Simulation summary

With MACE-MPA-0 (machine-learned potential), we obtain for delafossite AgO₂Rh (R3̄m) a volume of 13.2 Å³ per atom.